First-principles data

| Compound | Space group | Case | Functional | Ionisation energy [eV] |
|---|---|---|---|---|
| ScSbTe | I4/mmm | (100) surface, 4.1 Å film | HSE06 hybrid DFT | 5.28 |